Simulation summary

Crystal	Symmetry	System	Method	Remark	Result
Si5C3	R3m	+1% uniaxial strain along [0001]	r²SCAN	-	lowest optical phonon at the zone centre (negative if imaginary) 109.2 cm⁻¹
ordered Sn₀.₅Si₀.₁₂₅Ge₀.₃₇₅	Cm	-	PBEsol	without LO-TO splitting	top optical phonon 350 cm⁻¹
Mg₂Co₃Ga	R3̄m	ε_biax = +1% in the (0001) plane	r²SCAN	-	strain normal to the (0001) plane -0.381 %
HfFeNiSi₂	I4̄m2	-2.4% [001] uniaxial strain	PET-OMat-S (machine-learned potential)	-	volume 13.4 Å³ per atom
Mo2Cr3Fe	R-3m	-	PET-OMat-S (machine-learned potential)	-	bulk modulus 220 GPa
Al2CS	I-42d	-	rMS-RPBEl	-	mean electron mass 0.32 electron masses
TiSiC2	P63mc	-	PBEsol	-	bulk modulus 187 GPa
Co3Cu	P4/mmm	-	PBEsol	-	volume 10.6 Å³ per atom
ScZr4In	Cmmm	-	PET-MAD-S 1.6 (machine-learned potential)	without LO-TO splitting	top optical phonon 193 cm⁻¹
ZnTe	-	+2.25% equibiaxial strain in (111), other strain components zero	Stillinger-Weber (force field)	-	energy relative to the unstrained cell 10.71 meV/atom; mean in-plane stress, positive in tension 2.667 GPa
CaAuAg₃	I4mm	-	r²SCAN	-	density 8.677 g/cm³; mean distance to the nearest neighbour 2.810 Å; lattice constant a 4.025 Å; lattice constant c 13.25 Å; mean distance from the Ag site to its first shell of neighbours 2.817 Å
CsMgBeBr₅	P1	at the lattice parameters of CsMgBeCl₅	DD-RSH-CAM	-	calculated band gap 7.36 eV